amorphous InGaZnO4 of low density (5.24 g/cm³), O atom (bonded to 1 In, 1 Ga and 2 Zn at 1.88 to 2.16 Å), defect-free, quenched sample 7
functional: DFT-r2SCAN
remark: such values missed their lab check; a learned potential made the glass
¹⁷O C_Q: 2.39 MHz
asymmetry parameter η of the electric field gradient tensor: 0.70